Computed values

We ran binary-encounter-Bethe (BEB) theory on G0W0 levels//ωB97X-D3(BJ) on gaseous Zr(NMe2)2 (name: bis(dimethylamido)zirconium) (remark: not checked against measurements; a ground state's spin is unsure; spin-contaminated) and found that its electron-impact TICS at 50 eV is 23.9 Å², its electron-impact TICS at 70 eV is 24.5 Å², its electron-impact TICS at 100 eV is 23.4 Å², its electron-impact TICS at 200 eV is 18.1 Å², its electron-impact TICS at 500 eV is 10.5 Å² and its electron-impact TICS at 1000 eV is 6.30 Å². We ran binary-encounter-Bethe (BEB) theory on G0W0 levels//ωB97X-D3(BJ) on gaseous WCl(OH) (name: chloro(hydroxo)tungsten) (remark: not checked against measurements; a ground state's spin is unsure) and found that its electron-impact TICS at 50 eV is 11.4 Å², its electron-impact TICS at 70 eV is 11.7 Å², its electron-impact TICS at 100 eV is 11.2 Å², its electron-impact TICS at 200 eV is 8.78 Å², its electron-impact TICS at 500 eV is 5.12 Å² and its electron-impact TICS at 1000 eV is 3.10 Å². We ran binary-encounter-Bethe (BEB) theory on G0W0 levels//ωB97X-D3(BJ) on gaseous Si2 (name: disilicon) (remark: not checked against measurements) and found that its electron-impact TICS at 50 eV is 9.02 Å², its electron-impact TICS at 70 eV is 8.45 Å², its electron-impact TICS at 100 eV is 7.43 Å², its electron-impact TICS at 200 eV is 5.12 Å², its electron-impact TICS at 500 eV is 2.70 Å² and its electron-impact TICS at 1000 eV is 1.56 Å². When gaseous Pt(CO)2(py) (name: dicarbonyl(pyridine)platinum) is calculated with binary-encounter-Bethe (BEB) theory on G0W0 levels//ωB97X-D3(BJ) (remark: not checked against measurements), the electron-impact TICS at 50 eV is 25.5 Å², the electron-impact TICS at 70 eV is 27.1 Å², the electron-impact TICS at 100 eV is 26.7 Å², the electron-impact TICS at 200 eV is 21.7 Å², the electron-impact TICS at 500 eV is 13.0 Å² and the electron-impact TICS at 1000 eV is 7.95 Å². We ran binary-encounter-Bethe (BEB) theory on G0W0 levels//ωB97X-D3(BJ) on gaseous Rh(dmae)2 (name: bis(2-dimethylaminoethoxo)rhodium) (remark: not checked against measurements) and found that its electron-impact TICS at 50 eV is 38.8 Å², its electron-impact TICS at 70 eV is 41.1 Å², its electron-impact TICS at 100 eV is 40.2 Å², its electron-impact TICS at 200 eV is 32.3 Å², its electron-impact TICS at 500 eV is 19.1 Å² and its electron-impact TICS at 1000 eV is 11.7 Å². When gaseous La(OMe)2 (name: dimethoxolanthanum) is calculated with binary-encounter-Bethe (BEB) theory on G0W0 levels//ωB97X-D3(BJ) (remark: not checked against measurements), the electron-impact TICS at 50 eV is 16.6 Å², the electron-impact TICS at 70 eV is 17.1 Å², the electron-impact TICS at 100 eV is 16.5 Å², the electron-impact TICS at 200 eV is 13.0 Å², the electron-impact TICS at 500 eV is 7.60 Å² and the electron-impact TICS at 1000 eV is 4.61 Å². When gaseous RhCp(NH3) (name: ammine(cyclopentadienyl)rhodium) is calculated with binary-encounter-Bethe (BEB) theory on G0W0 levels//ωB97X-D3(BJ) (remark: not checked against measurements), the electron-impact TICS at 50 eV is 25.2 Å², the electron-impact TICS at 70 eV is 26.0 Å², the electron-impact TICS at 100 eV is 25.0 Å², the electron-impact TICS at 200 eV is 19.7 Å², the electron-impact TICS at 500 eV is 11.5 Å² and the electron-impact TICS at 1000 eV is 6.97 Å². We ran binary-encounter-Bethe (BEB) theory on G0W0 levels//ωB97X-D3(BJ) on gaseous W(NtBu)2(NMe2) (name: bis(tert-butylimido)(dimethylamido)tungsten) (remark: not checked against measurements) and found that its electron-impact TICS at 50 eV is 41.3 Å², its electron-impact TICS at 70 eV is 43.3 Å², its electron-impact TICS at 100 eV is 41.9 Å², its electron-impact TICS at 200 eV is 32.9 Å², its electron-impact TICS at 500 eV is 19.2 Å² and its electron-impact TICS at 1000 eV is 11.6 Å².